Simulation summary

NbWO$_4$ in Cmmm, No. 65; HSE06; density of states within about 0.2 eV of the Fermi level 0.282 states/eV per atom
Pt5Cu in P-62m; HSE06; density of states within about 0.2 eV of the Fermi level 1.193 states/eV per atom; elastic constant C11 254.5 GPa; elastic constant C12 312.7 GPa; elastic constant C13 194.0 GPa; elastic constant C33 299.7 GPa; elastic constant C44 27.98 GPa
CuBaOH in P4/nmm, No. 129; PBEsol; density of states within about 0.2 eV of the Fermi level 0.095 states/eV per atom
Ni$_5$TlP in P4/mmm, No. 123; r2SCAN+rVV10; density of states within about 0.2 eV of the Fermi level 0.229 states/eV per atom